Calculated properties

Sc2Ir3AuZn2 (P4/mmm) was studied in DFT (PBEsol), where its density equals 13.55 g cm⁻³ and its electronic density of states at the Fermi level N(EF) equals 0.24 per eV per atom.
orthorhombic LiCa3C4 (Immm) was studied in DFT (r2SCAN), where its magnetization M equals 0.00 μ_B/atom.
antifluorite K2O was studied in the Bethe-Salpeter equation (on r²SCAN's bands), where its S1 exciton binding energy (BSE) equals 0.761 eV, its energy of the first bright exciton relative to the lowest singlet exciton equals 0.000 meV, its total oscillator strength f_tot of the first bright exciton equals 2.91 per nm³ and its oscillator strength of the first bright exciton along its strongest polarization direction equals 2.9 per nm³.
Within r²SCAN+rVV10, trigonal NaBa2N (P-3m1) is found to have an E_f of -0.47 eV per atom.